First-principles data

SrTi2SnO6 in Amm2, #38
functional: HSE06
theoretical least direct gap: 2.80 eV

Cu2HgSiTe2Se2 in C2, #5
functional: r²SCAN+rVV10 with independent particles and HSE06's gap, where absorption reaches 1 per μm
photon energy at which absorption reaches 1 per μm: 0.92 eV

Ba6SrBi3F8 in Pbam
functional: r²SCAN+rVV10
theoretical least direct gap: 0.43 eV

Li2NiFeO4 in P2/m, #10
functional: r²SCAN+U
remark: the magnetic order is undecided
largest atomic moment: 3.94 μB
magnetisation: 0.99 T
size of the spin polarisation at Fermi level: 100 %
lead of parallel spins over the best other order: 3 meV per magnetic atom

Y3Zr9Pt9Au3Sb14As2 in R3, #146
functional: r2SCAN
energy above competing phases: 116 meV/atom

BaPd3Ge2 in P6/mmm
functional: PBEsol
theoretical band gap: 0.00 eV

lead(II) molybdate in P2_1/c, #14
functional: r²SCAN+U
shear modulus: 24 GPa
Young's modulus: 60 GPa
measured: PbMoO4 (I41/a): Young's modulus = 66 GPa; PbMoO4 (wulfenite, I41/a): shear modulus = 25 GPa (single crystal, 298 K, isotropic average)

ZrSnN2 in R-3m
functional: HSE06
net moment: 0.00 μB/atom